Simulation summary

formula, system, functional, remark, nuclear quadrupole coupling constant C_Q of ¹⁷O [MHz]
amorphous InGaZnO4 (cooled at 270 K/ps), "O atom (bonded to 1 In and 2 Ga; 3.45 Å from the defect) at interstitial H (charge +1; as a hydroxyl; nearest metals Zn at 2.6 Å, In at 2.6 Å, In at 2.7 Å, Ga at 3.4 Å and Ga at 3.4 Å)", LAK on r2SCAN geometries, such values missed their lab check; a learned potential made the glass, 4.58